| Crystal | Space group | Case | Theory | Remark | Result |
|---|---|---|---|---|---|
| HfZrGe2O8 | #82 | - | PBEsol+U | doubtful | mh* (harmonic average over directions) 1.447 m_e |
| Cd3F2Br4 | I4/mmm | at 1.5 GPa | PET-OMat-S (machine-learned potential) | - | average volume per atom 30.1 Å³/atom |
| ordered Sb2Se1.5Te1.5 | #6 | -2% uniaxial strain along [100] | PET-OMAD-S+D3(BJ) (machine-learned potential) | - | average volume per atom 27.1 Å³/atom |
| Dy2Mn3Sb3O14 | #12 | - | PBE+U | - | ΔHf -2.46 eV/atom |